Calculated properties

crystal  symmetry  system  functional  remark  result
HfZr3Ni2Ge2Si2  Cm  -4.5% biaxial strain in the (010) plane  MACE-MPA-0 (machine-learned potential)  -  cell volume per atom 15.6 Å3/atom
CuFeSbAsSe6  R3, No. 146  -  PBEsol  -  cell volume per atom 21.4 Å3/atom
Gd6GeTe3Se2  C2/m  -  HSE06  not the ground state  calculated band gap 0.00 eV
Ga2Mg3O6  R3m, No. 160  -  HSEsol  -  cell volume per atom 10.8 Å3/atom
CaCuO2  P4/mmm  +3.6% shear strain between [001] and [100]  MACE-MPA-0 (machine-learned potential)  -  strain-induced change in total energy 1.994 meV/atom; τ_shear 1.465 GPa
Ga3Cd  Cmmm, No. 65  uniaxially strained by +2% along [010]  BEEF-vdW  doubtful  strain-induced change in total energy 1.060 meV/atom
Fe3CoPt2Ni2  Pmmm  -  PBEsol  -  ΔEf -0.13 eV/atom
Cu4Ni3Rh  I4/mmm, No. 139  -  PBEsol+DMFT  -  largest persistent d-electron local moment in the paramagnet 0.391 μ_B; largest instantaneous d-shell moment m_inst 1.141 μ_B; mass enhancement factor 1.922